First-principles data

DFT (LDA) run on Mo₃NbS₈ (P6̄m2), point defect P_S (site 4 of 4), 12.5% P doping (remark: doubtful) finished: DOS near E_F (about ±0.4 eV) = 0.385 states/eV per atom
DFT-PBEsol run on Na₂BaNBr (P4/mmm) finished: DOS near E_F (about ±0.4 eV) = 0.254 states/eV per atom
GFN1-xTB (tight binding) run on beta-tin Si (I41/amd), In substituting for Si, 2.08% In finished: DOS near E_F (about ±0.4 eV) = 0.520 states/eV per atom
LAK run on MoN (P6₃/mmc), point defect W_Mo (site 2 of 2), substitution level 1/16 finished: DOS near E_F (about ±0.4 eV) = 0.371 states/eV per atom
DFT-PBE run on Si₇C (P4̄3m) finished: DOS near E_F (about ±0.4 eV) = 0.083 states/eV per atom, highest Gamma-point phonon wavenumber of the calculated cell = 574.2 cm⁻¹, ΔE_mix vs. Fd3̄m C and Fd3̄m Si = 176.5 meV per atom
DFT-r2SCAN run on HfVN₂ (P6̄m2), neutral point defect Va_V, supercell of 32 atoms (remark: doubtful: the cells may be in different spin or electronic states, so their differences needn't come from the stated change) finished: DOS near E_F (about ±0.4 eV) = 0.469 states/eV per atom, cell spin magnetic moment = 10.78 Bohr magnetons
DFT-PBE run on CoNiSi₄ (R3̄m) finished: DOS near E_F (about ±0.4 eV) = 0.196 states/eV per atom
DFT-PBEsol run on Mn3Ni2Si (Fd-3m) finished: DOS near E_F (about ±0.4 eV) = 0.759 states/eV per atom, spin polarization near the Fermi level = -23.84 %, maximum atom-resolved spin moment = 3.207 Bohr magnetons